DFT results

Compound & Symmetry & Case & Method & Remark & Result & experiment \\
\hline
wurtzite ZnO & P63mc & Pd substituting for Zn, 1 in 18 & hybrid DFT (HSE06) & doubtful & calculated largest energy gap near the Fermi level 1.016 eV & undoped ZnO (hexagonal, P63mc): band gap = 3.35 eV \\
L12 Cu3Au & - & Pt incorporated on the Au sublattice, 1/8 substitution & DFT-LDA & - & mean density of states in a window of roughly ±0.4 eV centred on EF 0.275 states/eV per atom & - \\
Hf2PtSe4Te2 & Cm & - & r2SCAN+D3(BJ) & - & mean atomic volume 25.8 Å³/atom & - \\
Al3IrSc4 & Pmmm, #47 & neutral vacant Al site (next to 6 Al and 8 Sc), relative to the pure elements, supercell of 32 atoms & r2SCAN+SOC & - & formation enthalpy 1.82 eV & - \\
(110)-oriented MnWTa2 surface & Fm-3m, #225 & d_slab = 11.1 Å & DFT (PBEsol) & - & mean density of states in a window of roughly ±0.2 eV centred on EF 0.864 states/eV per atom; spin polarisation near the Fermi level 1.94 %; largest atomic spin magnetic moment 2.100 μB & - \\
MgCu2-type Pt2Ba & - & Pd incorporated on the Pt sublattice, 1/16 substitution & DFT (r2SCAN) & - & cell parameter a 7.992 Å; average bond length at the dopant site (6 nearest neighbors) 2.844 Å; relative change in volume per atom 0.083 % & - \\
(100)-oriented Cd5S4Te surface & I-4m2, #119 & d_slab = 8.5 Å & HSE12 & - & E_vac − E_CBM 3.77 eV & - \\
BaPt2As2 & I4/mmm & (100) surface, 6.7 Å film & hybrid DFT (HSE06) & - & workfunction 3.86 eV & - \\
ZnGdAsO & P4/nmm, #129 & neutral As-on-Gd antisite, 32-atom supercell & DD-PBE0 & - & calculated largest energy gap near the Fermi level 1.397 eV; calculated gap between the highest occupied and lowest unoccupied levels 1.397 eV; net spin magnetization integrated over the cell 49 μB; largest atomic spin magnetic moment 6.895 μB & - \\
Cu3PSSe3 & Cm, #8 & Cl incorporated on the Se sublattice (site 1 of 2), 1/12 substitution & r2SCAN+SOC & doubtful: it includes the strain energy of another functional's geometry & ΔE_sub -0.31 eV & - \\
AlYO3 & - & (010) slab, about 11 Å thick, orientation given in the ordered crystal's axes, with selenium in place of the outermost oxygen & optB86b-vdW & - & E_vac − E_VBM 5.45 eV & - \\
AgCu7 & Fmmm & Au substituting for Ag, 1 in 4 & vdW-DF2 & - & ΔE_sub -0.39 eV & - \\